Computed values

- ZrSi2 in Cmcm, Ir impurity, Δμ_i ≤ 0 and vacancy E_f ≥ 0 as the only bounds on the rich limits, no limits from other compounds: optB86b-vdW on r2SCAN geometries (remark: the same calculation in r2SCAN missed its lab check; this route is in doubt) activation energy for Zr-vacancy-mediated diffusion at equilibrium under Zr-rich conditions, referenced to the most stable site 10.67 eV, Q (V_Zr mechanism, equilibrium, Si-rich, from the most stable site) 6.35 eV
- ZrB2 in P6/mmm, La impurity, Δμ_i ≤ 0 and vacancy E_f ≥ 0 as the only bounds on the rich limits, no limits from other compounds: PBEsol on r2SCAN geometries (remark: the same calculation in r2SCAN missed its lab check; may not be converged with the cell's size; this route is in doubt) activation energy for Zr-vacancy-mediated diffusion at equilibrium under Zr-rich conditions, referenced to the most stable site 11.64 eV, Q (V_Zr mechanism, equilibrium, B-rich, from the most stable site) 8.40 eV
- ZrC in Fm-3m, Ti impurity, Δμ_i ≤ 0 and vacancy E_f ≥ 0 as the only bounds on the rich limits, no limits from other compounds: RPBE on r2SCAN geometries (remark: the same calculation in r2SCAN missed its lab check; this route is in doubt) activation energy for Zr-vacancy-mediated diffusion at equilibrium under Zr-rich conditions, referenced to the most stable site 10.99 eV, Q (V_Zr mechanism, equilibrium, C-rich, from the most stable site) 10.11 eV